Calculated properties

When a C atom (bonded to 2 H and 2 C; C-C 1.52 Å) of intact adsorbed BuPO3H2 on SiO₂ (amorphous, dried, strained and exposed Si, free OH: 1.4/nm²) (adsorption density 0.69 nm⁻²) is calculated with r²SCAN ΔSCF on r²SCAN+rVV10 geometries (remark: not checked against measurements; one small patch, and a learned potential made the glass; the surface is metastable, as it has a lower form; at best metastable, as a reacted form is lower), the core-level C 1s binding-energy shift (relative to C bonded to 2 H and 2 C in gaseous BuPO3H2, 1.52 and 1.52 Å from its heavy neighbours) is 0.46 eV, the initial-state part of the C 1s shift (relative to C bonded to 2 H and 2 C in gaseous BuPO3H2, 1.52 and 1.52 Å from its heavy neighbours) is 0.95 eV and the final-state (screening) part of the C 1s shift (relative to C bonded to 2 H and 2 C in gaseous BuPO3H2, 1.52 and 1.52 Å from its heavy neighbours) is -0.49 eV. We ran PBEsol ΔSCF on r²SCAN+rVV10 geometries on a C atom (bonded to 3 H and N; one of 2 alike) of intact adsorbed 1,3-dimethylimidazol-2-ylidene on bare Ru(0001) (coverage 0.99 per nm²) (remark: not checked against measurements) and found that its core-level C 1s binding-energy shift (relative to C bonded to 3 H and N in gaseous IMe, after adding the adsorbate-free surface's work function) is -0.71 eV. When a C atom (in C9H24HfN3; bonded to 3 H and C; C-C 1.53 Å; one of 2 alike) of the adsorbed product of the step Hf(NEtMe)4 → Hf(NEtMe)3* + NEtMe* on clean monoclinic HfO₂(1̄11) slab (adsorption density 0.76 nm⁻²) is calculated with r²SCAN ΔSCF on r²SCAN+rVV10 geometries (remark: not checked against measurements; the product may have lower forms), the C 1s BE shift referenced to C attached to 3 H and one C in TEMAHf vapor is 0.15 eV, the initial-state part of the C 1s shift (relative to C bonded to 3 H and C in gaseous Hf(NEtMe)4) is 0.99 eV and the final-state (screening) part of the C 1s shift (relative to C bonded to 3 H and C in gaseous Hf(NEtMe)4) is -0.84 eV. We ran r²SCAN ΔSCF on a nitrogen–nitrogen defect pair (N_C–N_C) in cubic diamond (C) (charge 0, atom: C with 4 C at 1.52 to 1.55 Å, 2.3 Å from the defect) (remark: such values missed their lab check) and found that its C 1s binding energy shift with respect to the pristine bulk is -0.21 eV, its initial-state term of ΔE_B(C 1s) (defective minus perfect crystal) is -0.21 eV and its screening contribution to the C 1s binding-energy shift with respect to the pristine crystal is 0.00 eV. When a C atom (bonded to H and 2 C, and to Ti of the surface; C-C 1.48 Å, C-surface Ti 2.26 Å) of intact adsorbed pyridine on bare TiN(100) surface (adsorption density 0.86 nm⁻²) is calculated with r²SCAN ΔSCF on r²SCAN+rVV10 geometries (remark: not checked against measurements), the core-level C 1s binding-energy shift (relative to C bonded to H and 2 C in gaseous pyridine, 1.39 and 1.39 Å from its heavy neighbours, after adding the adsorbate-free surface's work function) is -4.42 eV, the initial-state part of the C 1s shift (relative to C bonded to H and 2 C in gaseous pyridine, 1.39 and 1.39 Å from its heavy neighbours, after adding the adsorbate-free surface's work function) is -1.78 eV and the final-state (screening) part of the C 1s shift (relative to C bonded to H and 2 C in gaseous pyridine, 1.39 and 1.39 Å from its heavy neighbours, after adding the adsorbate-free surface's work function) is -2.64 eV. We ran RPBE ΔSCF on r²SCAN+rVV10 geometries on a C atom (in C4H10AlO; bonded to 3 H and C; one of 2 alike) of reacted AlMe2(OiPr) (split into C4H10AlO (on Rh) and CH3 (on Rh)) on uncovered (111) face of rhodium (adsorption density 1.01 nm⁻²) (remark: not checked against measurements; other products may be lower) and found that its core-level C 1s binding-energy shift (relative to C bonded to 3 H and C in gaseous AlMe2(OiPr), after adding the adsorbate-free surface's work function) is -0.98 eV. When a C atom (bonded to 2 H, C and Ga, and to Al of the surface) of intact adsorbed GaEt3 on bare α-Al₂O₃ (0001) substrate (adsorption density 0.73 nm⁻²) is calculated with HSE06 ΔSCF on r²SCAN+rVV10 geometries (remark: not checked against measurements; at best metastable, as a reacted form is lower), the core-level C 1s binding-energy shift (relative to C bonded to 2 H, C and Ga in gaseous GaEt3) is -0.14 eV. When a germanium–vacancy defect pair (Ge_Si–V_C) in 4H-SiC (P6₃mc) (4H polytype, charge +2, on the C site with 4 Si at 1.89 Å and the Si site with 4 C at 1.89 to 1.90 Å, atom: C with 3 Si at 1.87 to 1.91 Å and 1 Ge at 1.95 Å, 2.0 Å from the defect) is calculated with r²SCAN ΔSCF (remark: such values missed their lab check), the C 1s binding energy shift with respect to the corresponding site in the pristine bulk is 0.85 eV, the C 1s BE shift referenced to the mean over C sites in the pristine host is 0.88 eV, the initial-state component of the carbon 1s XPS chemical shift, referenced to the same crystallographic site in the defect-free host is 1.07 eV and the final-state term of the C 1s CLS (referenced to the equivalent site in the defect-free bulk) is -0.22 eV. We ran PBEsol ΔSCF on r²SCAN+rVV10 geometries on a C atom (bonded to 2 H, O and C) of intact adsorbed BuOH on uncovered (110) face of tungsten (adsorption density 0.88 nm⁻²) (remark: not checked against measurements) and found that its core-level C 1s binding-energy shift (relative to C bonded to 2 H, O and C in gaseous BuOH, after adding the adsorbate-free surface's work function) is -0.59 eV. We ran r²SCAN ΔSCF on r²SCAN+rVV10 geometries on a C atom (in C4F4; bonded to 2 C, and to 3 Mo of the surface) of reacted hexafluorobutadiene (split into C4F4 (on Mo) and 2 × F (on Mo)) on uncovered (110) face of molybdenum (adsorption density 0.89 nm⁻²) (remark: not checked against measurements; other products may be lower) and found that its core-level C 1s binding-energy shift (relative to C bonded to 2 C and F in gaseous C4F6, after adding the adsorbate-free surface's work function) is -5.92 eV, its initial-state part of the C 1s shift (relative to C bonded to 2 C and F in gaseous C4F6, after adding the adsorbate-free surface's work function) is -2.22 eV and its final-state (screening) part of the C 1s shift (relative to C bonded to 2 C and F in gaseous C4F6, after adding the adsorbate-free surface's work function) is -3.70 eV. When a C atom (in C2H6Ga; bonded to 3 H and Ga; one of 2 alike) of reacted GaMe3 (split into C2H6Ga (on As) and CH3 (on Ga)) on bare GaAs(110) (coverage 0.74 per nm²) is calculated with r²SCAN ΔSCF on r²SCAN+rVV10 geometries (remark: not checked against measurements; other products may be lower), the chemical shift ΔE_b of the C 1s core level relative to C with 3 H and one Ga as bonded neighbours in an isolated Ga(CH3)3 molecule is -0.79 eV, the initial-state part of the C 1s shift (relative to C bonded to 3 H and Ga in gaseous GaMe3) is 1.10 eV and the final-state (screening) part of the C 1s shift (relative to C bonded to 3 H and Ga in gaseous GaMe3) is -1.89 eV. When a C atom (in C3H9Si; bonded to 3 H and Si; one of 3 alike) of reacted SiMe3Cl (split into C3H9Si (on O) and Cl (on Zr)) on hydroxylated monoclinic ZrO2(-111), with 4.5 bridging OH per nm² (coverage 0.75 per nm²) is calculated with PBEsol ΔSCF on r²SCAN+rVV10 geometries (remark: not checked against measurements; other products may be lower), the C 1s XPS chemical shift vs. C bonded to 3 H and one Si in gas-phase TMCS is -1.09 eV. When a C atom (bonded to 3 H and Al) of intact adsorbed AlHMe2 on clean Si(100)-p(2×2) with buckled dimers (adsorption density 0.85 nm⁻²) is calculated with PBEsol ΔSCF on r²SCAN+rVV10 geometries (remark: not checked against measurements; at best metastable, as a reacted form is lower), the core-level C 1s binding-energy shift (relative to C bonded to 3 H and Al in gaseous AlHMe2) is -0.67 eV. When a C atom (bonded to 3 H and In, and to Al of the surface; one of 2 alike) of intact adsorbed InMe3 on bare AlN(101̄0) surface (adsorption density 1.08 nm⁻²) is calculated with HSE06 ΔSCF on r²SCAN+rVV10 geometries (remark: not checked against measurements; partly dissociated, with a bond stretched by over 18%; at best metastable, as a reacted form is lower), the C 1s binding energy shift with respect to C bound to 3 H and one In in gaseous trimethylindium is -0.74 eV. We ran PBEsol ΔSCF on r²SCAN+rVV10 geometries on a C atom (bonded to H, N and C, and to N of the surface; one of 2 alike) of intact adsorbed pyridine on pristine β-Si₃N₄(0001) (adsorption density 0.67 nm⁻²) (remark: not checked against measurements; the surface is metastable, as it has a lower form) and found that its core-level C 1s binding-energy shift (relative to C bonded to H, N and C in gaseous pyridine) is 0.38 eV. We ran PBEsol ΔSCF on HSE06 geometries on a C atom (bonded to 3 Si at 1.78 to 1.79 Å; 3.1 Å from the defect's centre; 0.8 Å into the 4H-SiC from the interface at the C face (000-1) of 4H-SiC) at a C dangling bond (backed by three Si) with added F (charge -2; 0.1 Å into the 4H-SiC from the interface at the C face (000-1) of 4H-SiC) in a stack of SiO2 on the polar faces of 4H-SiC (model 3) (remark: atoms' shifts narrowly missed their lab check; one small model of the interface) and found that its C 1s BE shift (reference: mean peak position inside defect-free 4H-SiC) is -2.36 eV, its carbon 1s chemical shift excluding final-state screening, referred to the average photoemission line inside the defect-free SiC (4H polytype) is -2.33 eV and its final-state (FS) part of the carbon 1s photoemission line shift from the interior average of the 4H-SiC in the absence of the defect is -0.03 eV.